Computed values

r2SCAN predicts that Zr diffusion in bulk hcp Ru (remark: this method missed its lab check) has a migration barrier of the pair of substitutional Zr and a vacancy on Ru sites of 2.35 eV.